r2SCAN molecular dynamics predicts that one impact of a neutral 5 eV Cl atom on Si(100)-(2×1) with F-saturated dimers (1 F on each dimer Si) (incident along the surface normal, aim point 0.1 Å from the topmost Si, trajectory 0.59 Å from F (1.5 Å above the top) and 0.10 Å from a top Si, T = 0 K, depth measured down from the topmost host atom (negative above)) (remark: one trajectory, not a mean) has a kinetic energy of the impinging particle at a simulation time of 90.1 fs of 1.47 eV, a kinetic energy of the impinging particle at a simulation time of 118 fs of 0.78 eV, a kinetic energy of the impinging particle at a simulation time of 197.8 fs of 0.23 eV, a kinetic energy of the impinging particle at a simulation time of 239.4 fs of 0.50 eV, a kinetic energy of the impinging particle at a simulation time of 279.4 fs of 0.34 eV and a kinetic energy of the impinging particle at a simulation time of 360.5 fs of 0.24 eV.
r2SCAN molecular dynamics gives one impact of a neutral 25 eV Ar atom on (101) face of α-cristobalite SiO2 carrying 2.4 OTMS and 2.4 OH per nm² (incident along the normal, on a line that passes 1.79 Å from H 0.4 Å above the top and 1.19 Å from H 0.1 Å below the top, slab at 0 K, depths below the host's highest atom, negative above it) (remark: the total energy wasn't well conserved; one trajectory, not a mean) a kinetic energy of the impinging particle at a simulation time of 1.2 fs of 25.02 eV, a kinetic energy of the impinging particle at a simulation time of 7.1 fs of 24.91 eV, a kinetic energy of the impinging particle at a simulation time of 13 fs of 24.37 eV, a kinetic energy of the impinging particle at a simulation time of 19 fs of 22.88 eV, a kinetic energy of the impinging particle at a simulation time of 25.1 fs of 21.05 eV and a kinetic energy of the impinging particle at a simulation time of 31.5 fs of 20.24 eV.